SnSi₅ (Fmm2, #42) / MACE-MPA-0 (machine-learned potential) / lowest optical-branch frequency at the BZ center (negative for an imaginary mode): 39.26 cm⁻¹
CdZnAg₄O₈ (F-43m, #216) / SevenNet-l3i5 (machine-learned potential) / lowest optical-branch frequency at the BZ center (negative for an imaginary mode): -144.5 cm⁻¹
ZrB₁₂ (Fm-3m, #225), biaxial ε_∥ = +1.2%, (111) plane / DFT (r2SCAN) / lowest optical-branch frequency at the BZ center (negative for an imaginary mode): 187.2 cm⁻¹
Al₅Ni₂Ta (I4/mmm, #139) / DFT (PBEsol) / lowest optical-branch frequency at the BZ center (negative for an imaginary mode): 127.1 cm⁻¹
TiCuNS (R-3m, #166) / PET-OMat-S (machine-learned potential) / lowest optical-branch frequency at the BZ center (negative for an imaginary mode): 82.06 cm⁻¹
Y4NiGa3 (Imm2) / SevenNet-l3i5 (machine-learned potential) / lowest optical-branch frequency at the BZ center (negative for an imaginary mode): 42.10 cm⁻¹
GaZnRhIr (F-43m, #216) / DFT (r2SCAN) / lowest optical-branch frequency at the BZ center (negative for an imaginary mode): 162.6 cm⁻¹
Rb3TaSeTe3 (R3m) / PET-OMat-S (machine-learned potential) / lowest optical-branch frequency at the BZ center (negative for an imaginary mode): 31.14 cm⁻¹
PdCo₂Fe₄Mn (I4/mmm, #139) / DFT (r2SCAN) / lowest optical-branch frequency at the BZ center (negative for an imaginary mode): 117.1 cm⁻¹
Rh₂V (I4/mmm, #139) / MACE-MPA-0 (machine-learned potential) / lowest optical-branch frequency at the BZ center (negative for an imaginary mode): 94.72 cm⁻¹
SnSc₂ZnO₆ (R3, #146) / MACE-MPA-0 (machine-learned potential) / lowest optical-branch frequency at the BZ center (negative for an imaginary mode): 91.20 cm⁻¹
CrRh2 (I4/mmm) / hybrid DFT (HSE06) / lowest optical-branch frequency at the BZ center (negative for an imaginary mode): 131.1 cm⁻¹
ordered V₃Sn₀.₅Ge₀.₅ (Pm-3, #200) / SevenNet-0 (machine-learned potential) / lowest optical-branch frequency at the BZ center (negative for an imaginary mode): 105.3 cm⁻¹
CuAg (R-3m, #166) / MEAM (force field) / lowest optical-branch frequency at the BZ center (negative for an imaginary mode): 129.3 cm⁻¹
Ga₃Ni₂Mg₂ (C2/m, #12) / PET-OMat-S (machine-learned potential) / lowest optical-branch frequency at the BZ center (negative for an imaginary mode): 92.73 cm⁻¹
In₆Rh₄Sc₃Zr₃ (Amm2, #38) / MACE-MPA-0 (machine-learned potential) / lowest optical-branch frequency at the BZ center (negative for an imaginary mode): 47.05 cm⁻¹